Relaxed structures from a DFT study of these cases:
- interstitial B in Au (Fm-3m)
- a neutral Au vacancy in Au (Fm-3m)
- B trapped at a vacancy in Au (Fm-3m)
- B migration by the interstitial mechanism in Au (Fm-3m)

They can include metastable forms, forms that only their symmetry keeps from distorting, and reference structures, such as a clean host or a free molecule. Many lattices were held, and may come from another functional. Learned potentials proposed many of the starting structures, and made any amorphous part.

A supercell (108 Au and 1 B atoms), relaxed in r2SCAN:
109
Lattice="0 -12.3806 0 -12.3806 0 0 0 0 -12.3806" pbc="T T T"
B -10.313 -10.314 -10.319
Au -8.139 -10.319 -10.314
Au -4.126 -10.318 -10.317
Au -0.11 -10.319 -10.318
Au -6.165 -8.233 -10.317
Au -2.086 -8.233 -10.317
Au -10.319 -8.14 -10.315
Au -8.232 -6.166 -10.317
Au -4.126 -6.176 -10.318
Au -0.021 -6.164 -10.317
Au -10.316 -4.126 -10.317
Au -6.175 -4.128 -10.318
Au -2.078 -4.127 -10.318
Au -8.232 -2.087 -10.317
Au -4.125 -2.08 -10.318
Au -0.02 -2.088 -10.317
Au -10.316 -0.109 -10.318
Au -6.162 -0.023 -10.317
Au -2.088 -0.022 -10.318
Au -6.162 -10.318 -8.23
Au -2.086 -10.318 -8.232
Au -8.237 -8.238 -8.238
Au -4.126 -8.243 -8.243
Au -0.016 -8.237 -8.236
Au -10.317 -6.164 -8.232
Au -6.183 -6.184 -8.249
Au -2.07 -6.184 -8.249
Au -8.242 -4.127 -8.243
Au -4.127 -4.128 -8.24
Au -0.011 -4.127 -8.242
Au -10.317 -2.087 -8.232
Au -6.182 -2.072 -8.249
Au -2.07 -2.072 -8.249
Au -8.235 -0.018 -8.236
Au -4.125 -0.012 -8.242
Au -0.018 -0.018 -8.236
Au -10.32 -10.321 -8.141
Au -8.233 -10.318 -6.167
Au -4.126 -10.317 -6.175
Au -0.021 -10.318 -6.164
Au -10.317 -8.234 -6.167
Au -6.183 -8.25 -6.183
Au -2.07 -8.25 -6.183
Au -8.249 -6.184 -6.184
Au -4.127 -6.186 -6.185
Au -0.004 -6.183 -6.183
Au -10.317 -4.127 -6.175
Au -6.185 -4.128 -6.185
Au -2.069 -4.128 -6.185
Au -8.249 -2.071 -6.183
Au -4.127 -2.07 -6.185
Au -0.004 -2.072 -6.183
Au -10.317 -0.022 -6.164
Au -6.182 -0.005 -6.183
Au -2.071 -0.005 -6.183
Au -10.317 -10.318 -4.127
Au -6.176 -10.317 -4.127
Au -2.078 -10.317 -4.127
Au -8.242 -8.243 -4.127
Au -4.127 -8.241 -4.127
Au -0.011 -8.242 -4.127
Au -10.317 -6.177 -4.127
Au -6.185 -6.186 -4.127
Au -2.069 -6.186 -4.127
Au -8.24 -4.128 -4.127
Au -4.127 -4.128 -4.127
Au -0.013 -4.128 -4.127
Au -10.317 -2.079 -4.126
Au -6.185 -2.07 -4.127
Au -2.069 -2.07 -4.127
Au -8.242 -0.012 -4.127
Au -4.127 -0.014 -4.127
Au -0.012 -0.012 -4.126
Au -8.233 -10.317 -2.087
Au -4.127 -10.317 -2.078
Au -0.021 -10.318 -2.089
Au -10.317 -8.233 -2.088
Au -6.184 -8.25 -2.07
Au -2.07 -8.25 -2.07
Au -8.249 -6.184 -2.07
Au -4.127 -6.186 -2.069
Au -0.004 -6.183 -2.071
Au -10.317 -4.128 -2.078
Au -6.185 -4.128 -2.069
Au -2.069 -4.128 -2.069
Au -8.249 -2.071 -2.07
Au -4.127 -2.07 -2.069
Au -0.004 -2.071 -2.071
Au -10.317 -0.021 -2.088
Au -6.183 -0.005 -2.071
Au -2.071 -0.005 -2.071
Au -10.318 -10.317 -0.112
Au -6.165 -10.317 -0.021
Au -2.087 -10.318 -0.021
Au -8.238 -8.238 -0.015
Au -4.126 -8.243 -0.011
Au -0.016 -8.236 -0.017
Au -10.317 -6.165 -0.021
Au -6.183 -6.184 -0.004
Au -2.07 -6.184 -0.005
Au -8.242 -4.127 -0.011
Au -4.127 -4.128 -0.014
Au -0.011 -4.127 -0.012
Au -10.316 -2.088 -0.021
Au -6.183 -2.071 -0.005
Au -2.07 -2.071 -0.005
Au -8.236 -0.016 -0.017
Au -4.126 -0.012 -0.012
Au -0.016 -0.019 -0.018

A supercell (107 Au and 1 B atoms), relaxed in r2SCAN:
108
Lattice="0 -12.3806 0 -12.3806 0 0 0 0 -12.3806" pbc="T T T"
Au -10.369 0 -10.354
Au -12.343 -10.314 -10.314
Au -8.285 -10.316 -10.316
Au -4.13 -10.326 -10.326
Au -10.312 -8.257 -10.319
Au -6.191 -8.252 -10.315
Au -2.058 -8.251 -10.314
Au -12.366 -6.191 -10.3
Au -8.251 -6.191 -10.305
Au -4.13 -6.191 -10.316
Au -10.311 -4.125 -10.319
Au -6.192 -4.129 -10.315
Au -2.058 -4.131 -10.314
Au -12.342 -2.068 -10.313
Au -8.285 -2.066 -10.316
Au -4.13 -2.055 -10.326
Au -6.248 -0.001 -10.28
Au -1.943 -0.001 -10.272
Au -10.312 -10.319 -8.257
Au -6.191 -10.315 -8.252
Au -2.058 -10.315 -8.251
Au -8.247 -8.253 -8.252
Au -4.121 -8.259 -8.259
Au -10.307 -6.191 -8.25
Au -6.185 -6.191 -8.252
Au -8.247 -4.129 -8.252
Au -4.121 -4.122 -8.259
Au -10.311 -2.062 -8.256
Au -6.192 -2.066 -8.252
Au -2.058 -2.067 -8.25
Au -4.129 -0.001 -8.26
Au -0.003 -8.24 -8.24
Au -2.071 -6.191 -8.249
Au -0.003 -4.142 -8.24
Au -12.351 0 -8.215
Au -8.26 0 -8.235
Au -12.366 -10.3 -6.191
Au -8.251 -10.305 -6.191
Au -4.13 -10.316 -6.19
Au -10.307 -8.251 -6.191
Au -6.185 -8.252 -6.19
Au -2.071 -8.249 -6.19
Au -12.376 -6.191 -6.19
Au -8.248 -6.191 -6.191
Au -4.137 -6.19 -6.19
Au -10.307 -4.131 -6.191
Au -6.185 -4.129 -6.191
Au -2.071 -4.132 -6.19
Au -12.366 -2.082 -6.19
Au -8.251 -2.077 -6.19
Au -4.13 -2.065 -6.19
Au -10.295 0 -6.191
Au -6.189 0 -6.19
Au -2.06 0 -6.19
Au -12.351 0 -4.166
Au -10.312 -10.319 -4.124
Au -6.191 -10.315 -4.128
Au -2.058 -10.314 -4.13
Au -8.247 -8.253 -4.129
Au -4.121 -8.259 -4.122
Au -0.003 -8.24 -4.141
Au -10.307 -6.191 -4.131
Au -6.185 -6.191 -4.129
Au -2.071 -6.191 -4.132
Au -8.246 -4.129 -4.129
Au -4.121 -4.122 -4.122
Au -0.003 -4.142 -4.141
Au -10.311 -2.063 -4.125
Au -6.192 -2.067 -4.129
Au -2.058 -2.067 -4.13
Au -8.26 0 -4.146
Au -4.129 0 -4.121
Au -12.343 -10.314 -2.067
Au -8.285 -10.316 -2.065
Au -4.13 -10.326 -2.055
Au -10.312 -8.257 -2.062
Au -6.191 -8.252 -2.066
Au -2.058 -8.251 -2.067
Au -12.366 -6.191 -2.081
Au -8.251 -6.191 -2.076
Au -4.13 -6.19 -2.065
Au -10.311 -4.125 -2.062
Au -6.192 -4.129 -2.067
Au -2.058 -4.131 -2.067
Au -12.342 -2.068 -2.068
Au -8.285 -2.066 -2.065
Au -4.13 -2.056 -2.055
Au -6.248 -0.001 -2.1
Au -1.943 -0.001 -2.109
Au -10.369 -0.001 -2.027
Au -10.369 -10.354 0
Au -6.248 -10.281 0
Au -1.945 -10.272 -0.001
Au -4.129 -8.26 0
Au -12.351 -8.216 0
Au -8.26 -8.235 0
Au -10.295 -6.192 0
Au -6.189 -6.19 0
Au -2.06 -6.191 0
Au -12.35 -4.167 0
Au -8.261 -4.147 0
Au -4.128 -4.121 0
Au -6.248 -2.101 0
Au -1.942 -2.11 0
Au -10.369 -2.028 0
Au -8.295 -0.001 0
Au -4.343 -0.001 0
B -2.199 -0.001 0

A supercell (107 Au and 1 B atoms), relaxed in r2SCAN:
108
Lattice="0 -12.3806 0 -12.3806 0 0 0 0 -12.3806" pbc="T T T"
B -12.366 -10.335 -12.362
Au -6.203 -10.326 -12.373
Au -8.24 -8.252 -12.373
Au -10.3 -6.174 -12.376
Au -12.371 -4.113 -12.372
Au -8.245 -4.117 -12.371
Au -6.202 -2.072 -12.371
Au -2.063 -2.074 -12.373
Au -4.145 -0.019 -12.377
Au -10.203 -10.372 -12.324
Au -10.287 -2.062 -12.337
Au -12.32 -0.115 -12.322
Au -8.259 -0.03 -12.338
Au -8.256 -10.361 -10.288
Au -4.142 -10.322 -10.3
Au -10.302 -8.258 -10.302
Au -6.188 -8.242 -10.307
Au -2.08 -8.236 -10.305
Au -12.376 -6.173 -10.3
Au -8.253 -6.189 -10.312
Au -4.133 -6.184 -10.315
Au -10.303 -4.12 -10.304
Au -6.188 -4.13 -10.304
Au -2.075 -4.129 -10.307
Au -12.337 -2.061 -10.287
Au -4.128 -2.065 -10.312
Au -8.287 -2.03 -10.307
Au -6.197 -0.014 -10.305
Au -2.06 -0.017 -10.303
Au -12.329 -10.371 -10.2
Au -10.29 -10.361 -8.262
Au -8.252 -8.267 -8.253
Au -4.133 -8.256 -8.251
Au -10.312 -6.189 -8.253
Au -8.255 -4.114 -8.256
Au -6.204 -2.062 -8.255
Au -2.052 -2.067 -8.251
Au -10.307 -2.03 -8.287
Au -12.337 -0.03 -8.259
Au -8.288 -0.01 -8.288
Au -4.128 -0.006 -8.253
Au -6.201 -10.328 -8.247
Au -2.065 -10.326 -8.24
Au -12.372 -8.253 -8.241
Au -6.196 -6.186 -8.25
Au -2.061 -6.184 -8.25
Au -12.371 -4.117 -8.246
Au -4.133 -4.122 -8.25
Au -12.372 -10.326 -6.204
Au -8.247 -10.328 -6.204
Au -4.141 -10.32 -6.199
Au -10.307 -8.243 -6.19
Au -6.194 -8.245 -6.194
Au -2.072 -8.246 -6.198
Au -12.379 -6.178 -6.199
Au -8.25 -6.187 -6.196
Au -4.133 -6.185 -6.195
Au -10.303 -4.131 -6.188
Au -6.194 -4.125 -6.193
Au -2.074 -4.125 -6.192
Au -12.371 -2.073 -6.203
Au -8.255 -2.062 -6.204
Au -4.132 -2.068 -6.195
Au -10.305 -0.013 -6.2
Au -6.188 -0.015 -6.188
Au -2.075 -0.012 -6.189
Au -2.083 -10.316 -4.156
Au -0.003 -8.236 -4.156
Au -10.3 -10.323 -4.146
Au -6.201 -10.32 -4.142
Au -8.252 -8.257 -4.133
Au -4.139 -8.252 -4.139
Au -10.315 -6.186 -4.133
Au -6.196 -6.186 -4.133
Au -2.066 -6.18 -4.138
Au -12.379 -4.119 -4.141
Au -8.25 -4.123 -4.133
Au -4.133 -4.123 -4.133
Au -10.312 -2.065 -4.13
Au -6.196 -2.068 -4.133
Au -2.061 -2.068 -4.133
Au -12.376 -0.019 -4.146
Au -8.253 -0.006 -4.13
Au -4.132 -0.004 -4.133
Au -0.003 -10.315 -2.162
Au -8.243 -10.326 -2.065
Au -4.16 -10.315 -2.086
Au -10.306 -8.239 -2.079
Au -6.199 -8.246 -2.073
Au -2.087 -8.229 -2.088
Au -8.251 -6.186 -2.062
Au -4.138 -6.18 -2.067
Au -0.003 -6.161 -2.083
Au -10.306 -4.129 -2.076
Au -6.193 -4.125 -2.074
Au -2.071 -4.119 -2.072
Au -12.371 -2.074 -2.064
Au -8.251 -2.067 -2.052
Au -4.133 -2.067 -2.062
Au -10.301 -0.017 -2.06
Au -6.19 -0.012 -2.076
Au -2.079 -0.013 -2.079
Au -2.165 -10.31 -0.009
Au -4.158 -8.233 -0.003
Au -0.006 -8.154 -0.005
Au -6.199 -6.177 0.001
Au -2.083 -6.16 -0.003
Au -4.14 -4.118 0.001

A supercell (107 Au and 1 B atoms), relaxed in r2SCAN:
108
Lattice="0 -12.3806 0 -12.3806 0 0 0 0 -12.3806" pbc="T T T"
Au -6.163 -10.323 -12.358
Au -2.075 -10.338 -12.352
Au -8.241 -8.236 -12.363
Au -4.118 -8.245 -12.368
Au -0.016 -8.242 -12.357
Au -6.183 -6.179 -12.375
Au -2.06 -6.169 -12.366
Au -8.26 -4.119 -12.362
Au -4.114 -4.121 -12.357
Au -6.187 -2.072 -12.371
Au -8.254 -0.025 -12.357
Au -4.112 -0.022 -12.359
Au -10.329 -10.341 -12.255
Au -10.328 -6.151 -12.349
Au -0.013 -4.084 -12.316
Au -10.365 -2.09 -12.312
Au -2.036 -2.076 -12.33
Au -0.02 -0.077 -12.303
Au -8.229 -10.315 -10.292
Au -4.127 -10.319 -10.303
Au -0.024 -10.338 -10.287
Au -6.182 -8.251 -10.309
Au -2.065 -8.254 -10.309
Au -10.322 -8.237 -10.292
Au -8.249 -6.187 -10.31
Au -4.129 -6.188 -10.311
Au -0.007 -6.173 -10.307
Au -10.363 -4.089 -10.299
Au -6.189 -4.123 -10.311
Au -2.03 -4.088 -10.307
Au -8.269 -2.073 -10.308
Au -4.118 -2.072 -10.308
Au -10.364 -0.07 -10.291
Au -2.035 -0.051 -10.305
Au -6.187 -0.011 -10.31
Au -10.325 -10.336 -8.264
Au -6.175 -10.324 -8.253
Au -2.071 -10.335 -8.258
Au -8.247 -8.243 -8.254
Au -4.122 -8.242 -8.254
Au -0.011 -8.245 -8.257
Au -10.326 -6.162 -8.263
Au -6.186 -6.18 -8.254
Au -2.062 -6.172 -8.26
Au -8.258 -4.122 -8.258
Au -4.115 -4.121 -8.259
Au -0.016 -4.086 -8.295
Au -10.363 -2.082 -8.291
Au -6.189 -2.069 -8.257
Au -2.03 -2.073 -8.293
Au -0.012 -0.063 -8.296
Au -8.261 -0.02 -8.261
Au -4.113 -0.024 -8.26
Au -8.236 -10.322 -6.219
Au -4.122 -10.323 -6.208
Au -0.019 -10.318 -6.212
Au -6.183 -8.251 -6.199
Au -2.069 -8.252 -6.201
Au -10.318 -8.235 -6.221
Au -8.254 -6.182 -6.199
Au -4.124 -6.183 -6.198
Au -0.004 -6.186 -6.195
Au -10.327 -4.119 -6.219
Au -6.186 -4.127 -6.2
Au -2.062 -4.12 -6.209
Au -8.25 -2.071 -6.193
Au -4.129 -2.069 -6.192
Au -0.007 -2.074 -6.207
Au -10.327 -0.03 -6.228
Au -6.184 -0.006 -6.201
Au -2.059 -0.014 -6.211
Au -10.314 -10.323 -4.233
Au -6.164 -10.32 -4.148
Au -2.086 -10.323 -4.148
Au -8.241 -8.237 -4.143
Au -4.123 -8.244 -4.138
Au -0.016 -8.236 -4.144
Au -10.318 -6.161 -4.146
Au -6.183 -6.182 -4.13
Au -2.069 -6.179 -4.13
Au -8.248 -4.127 -4.138
Au -4.122 -4.127 -4.14
Au -0.011 -4.124 -4.136
Au -10.323 -2.089 -4.143
Au -6.183 -2.072 -4.13
Au -2.065 -2.072 -4.127
Au -8.243 -0.017 -4.142
Au -4.119 -0.013 -4.136
Au -0.016 -0.024 -4.14
B -10.311 -10.321 -2.051
Au -8.139 -10.318 -2.06
Au -4.119 -10.323 -2.058
Au -0.108 -10.316 -2.069
Au -6.162 -8.233 -2.061
Au -2.085 -8.234 -2.058
Au -10.318 -8.142 -2.054
Au -8.237 -6.162 -2.059
Au -4.122 -6.174 -2.059
Au -0.02 -6.167 -2.062
Au -6.176 -4.128 -2.058
Au -8.232 -2.088 -2.067
Au -4.128 -2.079 -2.063
Au -6.165 -0.023 -2.058
Au -10.326 -4.118 -2.045
Au -2.072 -4.123 -2.046
Au -0.024 -2.093 -2.042
Au -10.33 -0.121 -2.041
Au -2.076 -0.03 -2.043
